Calculated properties

compound, system, method, remark, result
amorphous InGaZnO4 surface with 6.9 OH groups per nm², "band of the Ga-O stretch of OH bonded to Ga (mixed with the bend of OH bonded to two Zn; the lower in wavenumber of 2 such; 2 modes per cell) at the reacting site before the step O-H* + AlMe3 → O-AlMe2* + CH4, computational cell 1.2 nm² in area", r2SCAN+rVV10, "such values missed their lab check in r2SCAN+rVV10; one small patch, and a learned potential made the glass", harmonic vibrational frequency of the band's lowest mode 616 cm-1; harmonic wavenumber of the highest mode in the band 635 cm-1; ν̃_harm (E ⊥ surface) 622 cm-1; harmonic vibrational wavenumber for polarisation in the surface plane 616 cm-1
α-cristobalite SiO2(101) surface with 4.9 single silanol groups per nm², "band of the bend of CH bonded to two C (mixed with the rock of CH3 bonded to O; the 2nd highest in wavenumber of 8 such; 2 modes per cell) at the reacting site after the step O-H* + SiPh(OMe)3 → O-SiPh(OMe)2* + MeOH, computational cell 1.6 nm² in area", r2SCAN+rVV10, such values missed their lab check in r2SCAN+rVV10; the product may have lower forms, harmonic vibrational frequency of the band's lowest mode 1184 cm-1; harmonic wavenumber of the highest mode in the band 1208 cm-1
hydroxylated (-111) face of monoclinic-phase HfO2 with singly coordinated OH at 2.3 nm⁻² and bridging OH at 2.3 nm⁻², "band of the Ru-C stretch of CH bonded to two C and Ru (2 modes per cell) at the reacting site after the step O-H* + Ru(EtCp)(dmpd) → O-Ru(EtCp)* + Hdmpd (dmpd = 2,4-dimethylpentadienyl), computational cell 1.3 nm² in area", r2SCAN+rVV10, such values missed their lab check in r2SCAN+rVV10; the product may have lower forms, harmonic vibrational frequency of the band's lowest mode 420 cm-1; harmonic wavenumber of the highest mode in the band 441 cm-1
β-Si3N4(0001) with 6.0 NH2 and 6.0 NH per nm², "band of the Si-N stretch of NH2 bonded to Si (mixed with the motion of the slab's own bonds; 7 modes per cell) at the reacting site before the step N-H* + HfI4 → N-HfI3* + HI, 1.5 nm² cell", r2SCAN+rVV10, such values missed their lab check in r2SCAN+rVV10, harmonic vibrational frequency of the band's lowest mode 820 cm-1; harmonic wavenumber of the highest mode in the band 851 cm-1; ν̃_harm (E ⊥ surface) 851 cm-1; harmonic vibrational wavenumber for polarisation in the surface plane 829 cm-1
4H-SiC(0001) passivated with one OH group per surface silicon, "band of the O-H stretch of weakly hydrogen-bonded OH bonded to Si (6 modes per cell) at the reacting site after the step O-H* + MoO2Cl2 → O-MoO2Cl* + HCl, computational cell 1.0 nm² in area", r2SCAN+rVV10, an idealized termination; the product may have lower forms, harmonic vibrational frequency of the band's lowest mode 3690 cm-1; harmonic wavenumber of the highest mode in the band 3724 cm-1
bare Mo(110) surface, "band of the rock of CH3 bonded to C (mixed with the C-C stretch of CH3 bonded to C; the highest in wavenumber of 8 such; 2 modes per cell) at the reacting site after the step SiH3(NiPr2) → SiH3* + NiPr2*, computational cell 1.1 nm² in area", r2SCAN+rVV10, such values missed their lab check in r2SCAN+rVV10; the product may have lower forms, harmonic vibrational frequency of the band's lowest mode 1168 cm-1; harmonic wavenumber of the highest mode in the band 1182 cm-1
"silicon (001) (clean, 2x1 reconstruction)", "band of the rock of GeH3 bonded to Si (mixed with the motion of the slab's own bonds; 2 modes per cell) at the reacting site after the step GeH4(g) → GeH3* + H* (at the two atoms of one dimer (bare Si and bare Sn)), computational cell 2.4 nm² in area", r2SCAN+rVV10, the product may have lower forms, harmonic vibrational frequency of the band's lowest mode 469 cm-1; harmonic wavenumber of the highest mode in the band 473 cm-1